Simulation summary

Q: What does r2SCAN+rVV10//rev-vdW-DF2 give for the reaction HCOOH* → CHOH* + O* on Ir(111) precovered with 2.5 Me-amd per nm² (1.61 nm² cell, Me-amd: N,N'-dimethylacetamidinate) (remark: the same calculation in rev-vdW-DF2 missed its lab check on clean surfaces' barriers; any barrier to entering the layer is left out)?
A: The transition-state energy relative to the gas-phase reactant is -0.08 eV.

Q: What does rev-vdW-DF2 give for the reaction AlH3(N(CH3)3)* → AlH2(N(CH3)3)* + H* on Al-terminated Al3Ta(110) precovered with 8.6 CH3O per nm² (surface cell area 1.4 nm²) (remark: this method missed its lab check on clean surfaces' barriers; the layer has a lower arrangement that the search missed; the surface itself rearranges; the layer rearranges into a higher form than its reference, and a lower one may exist; any barrier to entering the layer is left out; only an estimate, as no saddle converged)?
A: The transition-state energy relative to the gas-phase reactant is 0.16 eV.

Q: What does RPBE//rev-vdW-DF2 give for the reaction SiH3N(CH3)2* → N(CH3)2* + SiH3* on Si-terminated MnP-type RhSi(011) (axes b < a < c) precovered with 3.8 CH2CHCH2 per nm² (surface cell area 1.58 nm²) (remark: the layer has a lower arrangement that the search missed; the layer rearranges into a higher form than its reference, and a lower one may exist; any barrier to entering the layer is left out; only an estimate, as no saddle converged)?
A: The transition-state energy relative to the gas-phase reactant is 0.69 eV.

Task: estimate the RPBE//rev-vdW-DF2 result for the reaction MoOF4* → MoF4* + O* on Mo(110) precovered with 7.1 CH3 per nm² (1.12 nm² cell) (remark: the layer rearranges into a higher form than its reference, and a lower one may exist; any barrier to entering the layer is left out).
Answer: transition-state energy relative to the gas-phase reactant 0.97 eV

Q: What does RPBE//rev-vdW-DF2 give for SiH3CH3* → SiH2CH3* + H* on F-precovered, Si-terminated tetragonal MoSi2(112) (16.9 F/nm²) (surface cell area 1.24 nm²) (remark: the layer has a lower arrangement that the search missed; the surface itself rearranges; the layer rearranges into a higher form than its reference, and a lower one may exist; may include a further rebuilding of the surface; only an estimate, as no saddle converged)?
A: The transition-state energy relative to the gas-phase reactant is 2.15 eV.

Q: What does rev-vdW-DF2 give for the reaction Ru(MeCp)2* → Ru(cyclo[C(CH2)CHCHCHCH])(MeCp)* + H* on Ru(0001) precovered with 7.5 NH per nm² (surface cell area 1.59 nm²) (remark: this method missed its lab check on clean surfaces' barriers; the layer has a lower arrangement that the search missed; any barrier to entering the layer is left out)?
A: The transition-state energy relative to the gas-phase reactant is 0.04 eV.

Task: estimate the optB88-vdW//rev-vdW-DF2 result for H2_ad → 2 H_ad on Rh(211) with a preadsorbed O layer of 7.5 atoms nm⁻² (surface cell area 1.07 nm²) (remark: the same calculation in rev-vdW-DF2 missed its lab check on clean surfaces' barriers; any barrier to entering the layer is left out).
Answer: transition-state energy relative to the gas-phase reactant -0.18 eV

Q: What does RPBE//rev-vdW-DF2 give for cleavage of SiH2Cl2* into SiHCl2* + H* on a NbSi2(10-12) slab terminated by Si and pre-covered by 7.8 CH3O per nm² (surface cell area 1.53 nm²) (remark: the saddle has no imaginary mode on a rigid slab; the surface itself rearranges; the layer rearranges into a higher form than its reference, and a lower one may exist)?
A: The transition-state energy relative to the gas-phase reactant is 2.90 eV.

Q: What does optB88-vdW//rev-vdW-DF2 give for chlorine loss from adsorbed TiCl4 (TiCl4* → TiCl3* + Cl*) on the Si-terminated C54-TiSi2(111) slab carrying 8.8 preadsorbed CH3/nm² (surface cell area 1.36 nm²) (remark: the same calculation in rev-vdW-DF2 missed its lab check on clean surfaces' barriers; the surface itself rearranges; may include a further rebuilding of the surface)?
A: The transition-state energy relative to the gas-phase reactant is 0.97 eV.

Task: estimate the rev-vdW-DF2 result for the reaction Co(EtCp)2* → Co(EtCp)* + (EtCp)* on Si-terminated CoSi2(111) precovered with 5.4 Cl per nm² (1.49 nm² cell) (remark: this method missed its lab check on clean surfaces' barriers; the saddle has no imaginary mode on a rigid slab; any barrier to entering the layer is left out; DFT didn't follow the whole path; the saddle is mainly another motion than the bond's breaking).
Answer: transition-state energy relative to the gas-phase reactant -0.16 eV

Q: What does RPBE//rev-vdW-DF2 give for cleavage of AlH(CH3)2* into Al(CH3)2* + H* on a RuAl(100) slab terminated by Al and pre-covered by 6.5 CH3 per nm² (surface cell area 1.07 nm²) (remark: the barrier may be too high, as the path starts above the reactants' lowest state; the layer rearranges into a higher form than its reference, and a lower one may exist)?
A: The transition-state energy relative to the gas-phase reactant is 1.89 eV and the ΔE_a,app (covered − clean), with gas-phase reference states is 2.17 eV.

Task: estimate the rev-vdW-DF2 result for the reaction NiCp(NO)* → Ni(Cp)* + NO* on Al/Ni-terminated NiAl(110) precovered with 3.0 (Cp) per nm² (surface cell area 1.64 nm²) (remark: this method missed its lab check on clean surfaces' barriers; any barrier to entering the layer is left out).
Answer: transition-state energy relative to the gas-phase reactant -0.67 eV